Calculations on Ba<sub>2</sub>PdAg<sub>3</sub>Ga<sub>4</sub> (P-4m2) with r2SCAN yield a bulk elastic modulus of 55 GPa. Calculations on Ni<sub>7</sub>Cu<sub>2</sub> (P-31m) with MEAM (force field) yield a bulk elastic modulus of 178 GPa. Calculations on VNiBi (P6<sub>3</sub>/mmc) with SevenNet-0 (machine-learned potential) (remark: not the ground state) yield a bulk elastic modulus of 108 GPa. With PET-OMat-S (machine-learned potential), we obtain for Y3TiSn2N2 (P3m1) a bulk elastic modulus of 96 GPa. With PBEsol, we obtain for VPd<sub>2</sub>Au (R-3m) a bulk elastic modulus of 195 GPa. Calculations on IrPb2 (Fm-3m) with PBEsol yield a bulk elastic modulus of 102 GPa. Calculations on Co<sub>4</sub>Al<sub>3</sub>Si (R3) with PBEsol yield a bulk elastic modulus of 192 GPa. Calculations on Ca2MgAg4Al3 (P-4m2) (on the lattice of Ca2MgAg4Ga3) with PET-MAD-S 1.6 (machine-learned potential) yield a bulk elastic modulus of 63 GPa. With PET-MAD-S 1.6 (machine-learned potential), we obtain for ordered Ga<sub>0.8</sub>Al<sub>0.2</sub>Sb (Cm) a bulk elastic modulus of 49 GPa. Calculations on K<sub>5</sub>PtAuO<sub>2</sub> (P4/mmm) with AM05 yield a bulk elastic modulus of 29 GPa. With EAM (force field), we obtain for Ni<sub>7</sub>Au<sub>2</sub> (P-31m) a bulk elastic modulus of 141 GPa. With PBEsol, we obtain for tetragonal CaTaNO2 (No. 99) a bulk elastic modulus of 124 GPa. With EAM (force field), we obtain for CoPdTi<sub>2</sub> (Pm) (remark: doubtful: it relaxed to a cell whose proportions differ from the given one's by over 8%) a bulk elastic modulus of 141 GPa. Calculations on MnFe7 (Fm-3m) with PBEsol (remark: doubtful) yield a bulk elastic modulus of 233 GPa. With MACE-MPA-0 (machine-learned potential), we obtain for Ti2SiCrC4 (#156) (on the lattice of Ti2SiMoC4) a bulk elastic modulus of 107 GPa. With PBEsol, we obtain for LaPtAl (C2/m) a bulk elastic modulus of 81 GPa. With PBEsol, we obtain for Fe<sub>3</sub>Ni<sub>7</sub> (C2/m) a bulk elastic modulus of 220 GPa. Calculations on Ba<sub>2</sub>TiOS<sub>3</sub> (Immm) with r2SCAN yield a bulk elastic modulus of 72 GPa. With SevenNet-l3i5 (machine-learned potential), we obtain for ReMoO<sub>6</sub> (P4/mmm) a bulk elastic modulus of 211 GPa. With MACE-MPA-0 (machine-learned potential), we obtain for CrTa<sub>4</sub>ZrB<sub>6</sub> (P2/m) a bulk elastic modulus of 278 GPa. Calculations on PbSb<sub>2</sub>O<sub>6</sub> (Pmma) with MACE-MPA-0 (machine-learned potential) yield a bulk elastic modulus of 93 GPa. Calculations on PdCuSn<sub>4</sub> (P4/mmm) (constrained to the PdAgSn<sub>4</sub> lattice) with PET-OMAD-S (machine-learned potential) yield a bulk elastic modulus of 56 GPa. Calculations on Co<sub>3</sub>Ni<sub>7</sub> (Amm2) with PET-OMat-S (machine-learned potential) yield a bulk elastic modulus of 189 GPa. With PET-OMat-S (machine-learned potential), we obtain for RhPt<sub>5</sub> (Cmmm) a bulk elastic modulus of 234 GPa. Calculations on VFePdNi (P2/m) with SevenNet-0 (machine-learned potential) yield a bulk elastic modulus of 176 GPa. Calculations on MoRuSi (P-6m2) (constrained to the MoRuGe lattice) with MACE-MPA-0 (machine-learned potential) yield a bulk elastic modulus of 208 GPa. With HSE06, we obtain for La2PdNiSn2 (P-6m2) a bulk elastic modulus of 72 GPa. With MACE-MPA-0 (machine-learned potential), we obtain for Sc<sub>4</sub>RhPd<sub>2</sub>Ga (R-3m) a bulk elastic modulus of 96 GPa. With PET-OMat-S (machine-learned potential), we obtain for Zr<sub>3</sub>Ru<sub>2</sub>Cu (Cmmm) a bulk elastic modulus of 154 GPa. With PET-OMat-S (machine-learned potential), we obtain for SrLa<sub>3</sub>Mg<sub>4</sub> (P4/mmm) a bulk elastic modulus of 29 GPa. Calculations on Mn<sub>4</sub>FePtPd<sub>4</sub> (P4mm) (constrained to the Mn<sub>4</sub>FePtNi<sub>4</sub> lattice) with r2SCAN yield a bulk elastic modulus of 307 GPa. Calculations on Ti6RhPd (Pm-3) with PBEsol yield a bulk elastic modulus of 156 GPa.